Formula, Space group, Case, Functional, Remark, Result
Co₂FeS₄, C2/m, -, PBEsol, -, avg. NN distance at the Co site (6 neighbors) 2.252 angstrom
L10 AuFe, -, -, r²SCAN, -, net spin moment 1.54 μ_B/atom
C22H12Te4, P-1, -, HSE06+D3(BJ), doubtful: the cell isn't fully relaxed, average volume per atom 12.4 Å³/atom
bismuth oxytelluride, I4/mmm, -0.5% uniaxial strain along [110], TM, -, calculated band gap 0.00 eV
C₅H₁₀N₁₀O₂, P-1, -, LDA, doubtful, electron effective mass m* 5.75 m0
Sc₃GeN, Pm-3m, at 3 GPa, HSE12, -, DOS near E_F (about ±0.2 eV) 0.413 states/eV per atom
ordered MoSe₀.₂₅Te₁.₇₅, P3m1, -3.6% biaxial strain in the (0001) plane, LDA, -, average volume per atom 21.9 Å³/atom
Ni₃Sb₂, Ibam, -, MACE-MPA-0 (machine-learned potential), without LO-TO splitting, ω_max(Γ) 284 1/cm